First-principles data

hexagonal BaAu₂ in P6/mmm, structure optimized with r2SCAN / r²SCAN + SOC + Boltzmann transport with a constant mean free path (remark: the same calculation in r2SCAN missed its lab check) / apparent carrier density 1/(e·abs(⟨R_H⟩)) at 295 K: 0.733 ×10²² cm⁻³ / Hall mobility μ_H at 295 K per nanometer of mean free path: 3.58 cm2/V·s
tetragonal PdCu₄ in P4₂/m, structure optimized with r2SCAN / HSE06 + Boltzmann transport with a constant mean free path (remark: the same calculation in r2SCAN missed its lab check) / apparent carrier density 1/(e·abs(⟨R_H⟩)) at 295 K: 12.9 ×10²² cm⁻³ / Hall mobility μ_H at 295 K per nanometer of mean free path: 0.474 cm2/V·s
monoclinic La₅B₂N₆ in C2/m, r2SCAN-relaxed structure, b < c < a / PBEsol + Boltzmann transport with a constant mean free path (remark: the same calculation in r2SCAN missed its lab check; so anisotropic that a polycrystal's value can lie far from the mean) / apparent carrier density 1/(e·abs(⟨R_H⟩)) at 295 K: 0.354 ×10²² cm⁻³ / Hall mobility μ_H at 295 K per nanometer of mean free path: 2.99 cm2/V·s
SrNi2Sb2 in I4/mmm, r2SCAN structure / r²SCAN + Boltzmann transport with a constant mean free path (remark: this method missed its lab check) / apparent carrier density 1/(e·abs(⟨R_H⟩)) at 295 K: 4.60 ×10²² cm⁻³ / Hall mobility μ_H at 295 K per nanometer of mean free path: 0.938 cm2/V·s
La2Rh7 in R-3m, r2SCAN structure / LAK + Boltzmann transport with a constant mean free path (remark: the same calculation in r2SCAN missed its lab check; so anisotropic that a polycrystal's value can lie far from the mean) / apparent carrier density 1/(e·abs(⟨R_H⟩)) at 295 K: 7.32 ×10²² cm⁻³ / Hall mobility μ_H at 295 K per nanometer of mean free path: 0.643 cm2/V·s
Mg5In2 in Ibam, r2SCAN structure, axes c < a < b / r²SCAN + Boltzmann transport with a constant mean free path (remark: this method missed its lab check; the bands' parts of the mean Hall coefficient nearly cancel, so unequal scattering could change even its sign) / apparent carrier density 1/(e·abs(⟨R_H⟩)) at 295 K: 18.2 ×10²² cm⁻³ / Hall mobility μ_H at 295 K per nanometer of mean free path: 0.217 cm2/V·s
cubic Li₂AgSn in F4̄3m, structure optimized with r2SCAN / r²SCAN + Boltzmann transport with a constant mean free path (remark: this method missed its lab check) / apparent carrier density 1/(e·abs(⟨R_H⟩)) at 295 K: 2.59 ×10²² cm⁻³ / Hall mobility μ_H at 295 K per nanometer of mean free path: 1.98 cm2/V·s
orthorhombic BaCuSn₂ in Cmcm, structure optimized with r2SCAN, axes chosen so that b > a > c / HSE06 + Boltzmann transport with a constant mean free path (remark: the same calculation in r2SCAN missed its lab check; so anisotropic that a polycrystal's value can lie far from the mean) / apparent carrier density 1/(e·abs(⟨R_H⟩)) at 295 K: 4.86 ×10²² cm⁻³ / Hall mobility μ_H at 295 K per nanometer of mean free path: 0.660 cm2/V·s
orthorhombic Ba₃Ge₅ in Cmcm, geometry optimized at the r²SCAN level, axis convention b < a < c / r²SCAN + Boltzmann transport with a constant mean free path (remark: this method missed its lab check; the bands' parts of the mean Hall coefficient nearly cancel, so unequal scattering could change even its sign) / apparent carrier density 1/(e·abs(⟨R_H⟩)) at 295 K: 2.78 ×10²² cm⁻³ / Hall mobility μ_H at 295 K per nanometer of mean free path: 0.613 cm2/V·s
LuPtGe in Pnma, r2SCAN structure, axes b < a < c / PBEsol + Boltzmann transport with a constant mean free path (remark: the same calculation in r2SCAN missed its lab check; so anisotropic that a polycrystal's value can lie far from the mean) / apparent carrier density 1/(e·abs(⟨R_H⟩)) at 295 K: 3.39 ×10²² cm⁻³ / Hall mobility μ_H at 295 K per nanometer of mean free path: 1.07 cm2/V·s
LaIr2Si2 in P4/nmm, r2SCAN structure / LAK + Boltzmann transport with a constant mean free path (remark: the same calculation in r2SCAN missed its lab check; so anisotropic that a polycrystal's value can lie far from the mean) / apparent carrier density 1/(e·abs(⟨R_H⟩)) at 295 K: 2.39 ×10²² cm⁻³ / Hall mobility μ_H at 295 K per nanometer of mean free path: 1.73 cm2/V·s
hexagonal Hf₃Al₃C₅ in P6₃/mmc, structure optimized with r2SCAN / PBEsol + Boltzmann transport with a constant mean free path (remark: the same calculation in r2SCAN missed its lab check; so anisotropic that a polycrystal's value can lie far from the mean; numerically unsure, as it hardly conducts in one direction) / apparent carrier density 1/(e·abs(⟨R_H⟩)) at 295 K: 1.29 ×10²² cm⁻³
YPt2 in Fd-3m, r2SCAN structure / HSE06 + Boltzmann transport with a constant mean free path (remark: the same calculation in r2SCAN missed its lab check) / apparent carrier density 1/(e·abs(⟨R_H⟩)) at 295 K: 2.25 ×10²² cm⁻³ / Hall mobility μ_H at 295 K per nanometer of mean free path: 1.63 cm2/V·s
pyrite-type NiAs2 in Pa-3, r2SCAN structure / LAK + Boltzmann transport with a constant mean free path (remark: the same calculation in r2SCAN missed its lab check) / apparent carrier density 1/(e·abs(⟨R_H⟩)) at 295 K: 0.181 ×10²² cm⁻³ / Hall mobility μ_H at 295 K per nanometer of mean free path: 6.90 cm2/V·s
orthorhombic La₃Ni₄Si₄ in Immm, relaxed using the r2SCAN functional, a the shortest axis and c the longest / r²SCAN + Boltzmann transport with a constant mean free path (remark: this method missed its lab check) / apparent carrier density 1/(e·abs(⟨R_H⟩)) at 295 K: 4.13 ×10²² cm⁻³ / Hall mobility μ_H at 295 K per nanometer of mean free path: 0.957 cm2/V·s
LaMgSi2 in I41/amd, r2SCAN structure / PBEsol + Boltzmann transport with a constant mean free path (remark: the same calculation in r2SCAN missed its lab check; so anisotropic that a polycrystal's value can lie far from the mean) / apparent carrier density 1/(e·abs(⟨R_H⟩)) at 295 K: 2.06 ×10²² cm⁻³ / Hall mobility μ_H at 295 K per nanometer of mean free path: 0.932 cm2/V·s
BaZn2Sn2 in P4/nmm, r2SCAN structure / PBEsol + Boltzmann transport with a constant mean free path (remark: the same calculation in r2SCAN missed its lab check; may not be converged; so anisotropic that a polycrystal's value can lie far from the mean) / apparent carrier density 1/(e·abs(⟨R_H⟩)) at 295 K: 0.862 ×10²² cm⁻³ / Hall mobility μ_H at 295 K per nanometer of mean free path: 3.19 cm2/V·s
α-AuSe, r2SCAN-relaxed structure, b < c < a / r²SCAN + Boltzmann transport with a constant mean free path (remark: this method missed its lab check; without dispersion, so weakly bound layers or chains may lie too far apart; the bands' parts of the mean Hall coefficient nearly cancel, so unequal scattering could change even its sign; so anisotropic that a polycrystal's value can lie far from the mean; numerically unsure, as it hardly conducts in one direction) / apparent carrier density 1/(e·abs(⟨R_H⟩)) at 295 K: 0.625 ×10²² cm⁻³
tetragonal Na₃Hg₂ in P4₂/mnm, structure optimized with r2SCAN / LAK + Boltzmann transport with a constant mean free path (remark: the same calculation in r2SCAN missed its lab check; so anisotropic that a polycrystal's value can lie far from the mean) / apparent carrier density 1/(e·abs(⟨R_H⟩)) at 295 K: 1.96 ×10²² cm⁻³ / Hall mobility μ_H at 295 K per nanometer of mean free path: 1.24 cm2/V·s
orthorhombic La₃Al₁₁ in Immm, relaxed using the r2SCAN functional, a the shortest axis and c the longest / r²SCAN + SOC + Boltzmann transport with a constant mean free path (remark: the same calculation in r2SCAN missed its lab check; the mean Hall coefficient's sign depends on the scattering that is assumed) / apparent carrier density 1/(e·abs(⟨R_H⟩)) at 295 K: 7.85 ×10²² cm⁻³ / Hall mobility μ_H at 295 K per nanometer of mean free path: 0.306 cm2/V·s
rhombohedral Sr₂N in R3̄m, structure optimized with r2SCAN / PBEsol + Boltzmann transport with a constant mean free path (remark: the same calculation in r2SCAN missed its lab check; without dispersion, so weakly bound layers or chains may lie too far apart; so anisotropic that a polycrystal's value can lie far from the mean) / apparent carrier density 1/(e·abs(⟨R_H⟩)) at 295 K: 1.57 ×10²² cm⁻³ / Hall mobility μ_H at 295 K per nanometer of mean free path: 1.08 cm2/V·s
Ni3Pb2S2 in R-3m, r2SCAN structure / r²SCAN + Boltzmann transport with a constant mean free path (remark: this method missed its lab check; the bands' parts of the mean Hall coefficient nearly cancel, so unequal scattering could change even its sign) / apparent carrier density 1/(e·abs(⟨R_H⟩)) at 295 K: 1.17 ×10²² cm⁻³ / Hall mobility μ_H at 295 K per nanometer of mean free path: 1.56 cm2/V·s
full-Heusler Ni₂NbSn, structure optimized with r2SCAN / r²SCAN + Boltzmann transport with a constant mean free path (remark: this method missed its lab check; the lattice has imaginary phonons at 295 K in one or more functionals) / apparent carrier density 1/(e·abs(⟨R_H⟩)) at 295 K: 1.97 ×10²² cm⁻³ / Hall mobility μ_H at 295 K per nanometer of mean free path: 2.68 cm2/V·s
cubic AuIn₂ in Fm3̄m, structure optimized with r2SCAN / HSE06 + Boltzmann transport with a constant mean free path (remark: the same calculation in r2SCAN missed its lab check) / apparent carrier density 1/(e·abs(⟨R_H⟩)) at 295 K: 10.4 ×10²² cm⁻³ / Hall mobility μ_H at 295 K per nanometer of mean free path: 0.549 cm2/V·s